crystal	symmetry	case	method	cell volume per atom [Å³ per atom]
ordered MgSi₀.₂₅Ge₀.₇₅P₀.₅As₁.₅	P1	uniaxial strain ε = -0.75% along [001]	PBEsol	23.5